| compound | space group | system | theory | remark | result |
|---|---|---|---|---|---|
| trigonal CoCuSn2 | P-3m1 | - | DFT (r2SCAN) | - | average DOS within approximately ±0.4 eV of the Fermi level 0.587 states/eV per atom |
| Ti4GaAl3 | Pmmm | - | DFT (r2SCAN) | - | average DOS within approximately ±0.4 eV of the Fermi level 0.753 states/eV per atom |
| cubic LiPd2Sn | Fm-3m | substitutional Zn impurity at the Li site, 1 in 8 | r2SCAN+SOC | - | average DOS within approximately ±0.4 eV of the Fermi level 0.380 states/eV per atom |
| SrNb3C6 | R3m | - | rSCAN | - | average DOS within approximately ±0.4 eV of the Fermi level 0.353 states/eV per atom |
| hexagonal TaMoN2 | P-6m2 | - | DFT-PBEsol | - | average DOS within approximately ±0.4 eV of the Fermi level 0.424 states/eV per atom |
| C15 KBi2 | - | substitutional Cs impurity at the K site, 1 in 8 | DFT-PBEsol | doubtful: the k-mesh, or the interpolation on it, may be too coarse | average DOS within approximately ±0.4 eV of the Fermi level 0.289 states/eV per atom |
| SrAu5 | P6/mmm | - | DFT-PBEsol | - | average DOS within approximately ±0.4 eV of the Fermi level 0.362 states/eV per atom |
| alpha-Zr | P63/mmc | Nb at a substitutional site, 1 in 36 | DFT (LDA) | - | average DOS within approximately ±0.4 eV of the Fermi level 1.259 states/eV per atom |
| orthorhombic Ti2NbCo9 | Cmmm | substitutional Ni impurity at the Co site (site 3 of 4), 5.56% Ni | DFT (r2SCAN) | - | average DOS within approximately ±0.4 eV of the Fermi level 1.034 states/eV per atom |
| (010) orthorhombic CrAs surface | Pnma | 7.2 Å film | DFT (r2SCAN) | - | average DOS within approximately ±0.4 eV of the Fermi level 0.389 states/eV per atom; spin polarization around the Fermi energy 78.72 %; largest atomic spin magnetic moment 3.061 μB |
| rhombohedral ordered Ge0.125Si0.875 | R3 | substitutional As impurity at the Ge site, 1 in 4 | DFT-PBEsol | - | average DOS within approximately ±0.4 eV of the Fermi level 0.196 states/eV per atom |
| rock-salt TiC | Fm-3m | - | rSCAN | - | average DOS within approximately ±0.4 eV of the Fermi level 0.135 states/eV per atom |
| tetragonal Mg2Al5 | I4/mmm | substitutional Cd impurity at the Mg site, 1 in 10 | DFT-PBEsol | - | average DOS within approximately ±0.4 eV of the Fermi level 0.376 states/eV per atom |
| cubic SrPd3O4 | Pm-3n | neutral Sr vacancy, 32-atom cell | DFT (r2SCAN) | - | average DOS within approximately ±0.4 eV of the Fermi level 0.384 states/eV per atom |
| alpha-MoSi2 | I4/mmm | Ta substituting for Mo, 20% Ta | SCAN | - | average DOS within approximately ±0.4 eV of the Fermi level 0.213 states/eV per atom |
| TiHfCN | R3m | - | DFT (r2SCAN) | - | average DOS within approximately ±0.4 eV of the Fermi level 0.284 states/eV per atom |